Calculated properties

Within r2SCAN+rVV10, a short-circuited TiN(111)/Hf0.5Zr0.5O2(001)/TiN(111) capacitor with a polar Pca2_1 film and N-terminated electrodes (8 cation planes thick, ordered alloy, rock-salt TiN strained to fit the film, abrupt single-domain model, polarization counted from cubic fluorite, with 1 O removed for each outermost cation at its top interface, polarized toward the top interface, at the interface that the polarization points toward) (remark: not checked against measurements; an electrode reconstructed; the film reconstructed here) is found to have an interfacial Zr–Ti contact density (Zr in the film, Ti in the electrode) of 12.6 per nm², a d_min(Zr_film–Ti_electrode) of 2.78 Å, an avg. contact length, film Zr to electrode Ti of 3.25 Å, an interfacial Hf–Ti contact density (Hf in the film, Ti in the electrode) of 12.6 per nm², a d_min(Hf_film–Ti_electrode) of 2.81 Å and an avg. contact length, film Hf to electrode Ti of 3.26 Å.